Simulation summary

Si(100)-(2×1) surface with every surface dimer terminated by one Cl per atom, etch step Cl(g) → Cl (on its neighbour Si), with none of the surface's bonds parted (the first reaction of Cl• near the Si-Si back bond of (*O)(*Si)(*SiCl)SiCl; O inserted in one of its back bonds), 1.18 nm² cell / r2SCAN+rVV10 (remark: without the halogen atom's spin-orbit coupling) / zero-point correction to the adsorption energy before reaction 0.01 eV